* Cr4OF11 in P1: r2SCAN+U m_h* at 3° from [1−10] 4.2 mₑ
* K3Tl2Br5 in C2/m: r2SCAN+rVV10 hole effective mass at 8° from the normal to the ab plane 2.5 mₑ, hole mass along the b-axis 2.9 mₑ, hole mass 8° off the a-axis 15 mₑ